First-principles data

crystal & symmetry & method & magnetic moment [μ_B/atom] \\
\hline
Mn$_5$FeGe$_2$ & P-4m2 & r2SCAN+rVV10 & 0.41 \\
NaCl-type thorium mononitride & - & r2SCANh & 0.00 \\